Computed values

Calculations on NaY2OF5 [I-4m2] with DFT (r2SCAN) yield a net magnetic moment μ of 0.00 μB/atom. With DFT (r2SCAN), we obtain for K2Ba10Si4O20 [P4/m] a net magnetic moment μ of 0.00 μB/atom. Calculations on Ta2O5 [P4/nmm] with hybrid DFT (HSE06) yield a net magnetic moment μ of 0.00 μB/atom. Calculations on ZnRuNi6 [P4/mmm] with DFT (r2SCAN) yield a net magnetic moment μ of 0.69 μB/atom. Calculations on Al4ZnMgO8 [R-3m] with DFT (r2SCAN) yield a net magnetic moment μ of 0.00 μB/atom. Calculations on Al4BeSbAs3Te [Cm] with DFT (r2SCAN) yield a net magnetic moment μ of 0.00 μB/atom. With hybrid DFT (HSE06), we obtain for manganese metatitanate [R3c] a net magnetic moment μ of 0.00 μB/atom. With r²SCAN0, we obtain for SnSi23O48 [C2/m] a net magnetic moment μ of 0.00 μB/atom. With r²SCAN+rVV10, we obtain for CaYSi2Te6 [R3] a net magnetic moment μ of 0.00 μB/atom. With hybrid DFT (HSE06), we obtain for KLaMnWO6 [P21] a net magnetic moment μ of 0.00 μB/atom. With r²SCAN+U, we obtain for Mg4NbV4P15O48 [P1] (remark: the magnetic order is undecided) a net magnetic moment μ of 0.17 μB/atom. With DFT (r2SCAN), we obtain for ZnRu3 [P-3m1] a net magnetic moment μ of 0.00 μB/atom.